Calculated properties

DFT-LDA gives tetragonal Zr2ScFe2Cu (space group No. 107) (remark: doubtful: the average over energy may be far from the value at the Fermi level itself, and can even change the other way) an average DOS within approximately ±0.4 eV of the Fermi level of 0.791 states/eV per atom.